Computed values

Crystal	Symmetry	Case	Method	Remark	Result
rhombohedral GeTl₂Se₂O₈	#166	-	hybrid DFT (HSE06)	-	calculated minimum direct energy gap 4.571 eV
orthorhombic SrMgZn₂F₈	#65	-	hybrid DFT (HSE06)	-	calculated minimum direct energy gap 7.353 eV
rhombohedral Sr₂OS	#166	on the lattice of Ba2OS	hybrid DFT (HSE06)	-	calculated minimum direct energy gap 3.352 eV
trigonal Sr₃Ti₂HfO₉	#164	-	AM05	-	calculated minimum direct energy gap 2.435 eV
tetragonal KTaAs₂	#122	-	LAK	-	calculated minimum direct energy gap 1.043 eV
Sr2Pb4Sb3As	Cm	-	AM05	doubtful: the gap is so narrow that the bands may be crossed or inverted	calculated minimum direct energy gap 0.210 eV
chalcopyrite CuBSe₂	-	+1% biaxial strain in the (001) plane	HSE12	-	calculated minimum direct energy gap 2.647 eV
rhombohedral ordered Mg₀.₅Hg₀.₅O	#166	+2.4% uniaxial strain along [0001], other dimensions held	hybrid DFT (HSE06)	-	calculated minimum direct energy gap 3.536 eV
cubic NbOsP	#216	-	HSE12	-	calculated minimum direct energy gap 2.494 eV; Hill shear modulus 92.89 GPa; Hill-averaged Young's modulus 247.6 GPa; elastic constant C11 342.3 GPa; elastic constant C12 198.2 GPa; elastic constant C44 110.1 GPa
trigonal HfZr₂GeC₄	#156	-	Hartree-Fock	-	calculated minimum direct energy gap 7.417 eV
half-Heusler ScPtSb	#216	-	sX-LDA	-	calculated minimum direct energy gap 1.280 eV
tetragonal ordered Mg₀.₅Zn₀.₅S	#115	-1% biaxial strain in the (001) plane	hybrid DFT (HSE06)	-	calculated minimum direct energy gap 3.729 eV
tetragonal scheelite LuNbO₄	-	+0.5% biaxial strain in the (001) plane	HSE12s	-	calculated minimum direct energy gap 5.713 eV
orthorhombic In₂Al₂P₃N	#25	-	SCAN	-	calculated minimum direct energy gap 0.872 eV
trigonal ordered Sc₀.₅In₀.₅N	#156	at 4 GPa	MN15-L	-	calculated minimum direct energy gap 1.605 eV
Lu2NbBiO8	C2	-	HISS	-	calculated minimum direct energy gap 3.949 eV